When the recoil ejection of HfCl from the surface of amorphous HfO2 with 6.7 OH per nm², then modified (added HCl: 0.8 per nm²) (20.41 eV kick of the HfCl group as a whole away from the surface along its normal, attached through 6 Hf-O bonds, Hf 3.26 Å below the topmost atom, 1.19 nm² cell at 0 K, one trajectory, fragment = kicked atoms with any co-departing ligands, minus dropped ones) is calculated with r2SCAN molecular dynamics (remark: may be off, as the trajectory didn't conserve energy well; a learned potential made the glass), the decelerating force on the departing fragment at 13.3 fs is 8.04 eV/Å, the decelerating force on the departing fragment at 25.3 fs is 8.28 eV/Å, the decelerating force on the departing fragment at 41.8 fs is 7.37 eV/Å, the decelerating force on the departing fragment at 59.8 fs is 2.00 eV/Å, the decelerating force on the departing fragment at 79.3 fs is 3.24 eV/Å and the decelerating force on the departing fragment at 101.8 fs is 2.18 eV/Å.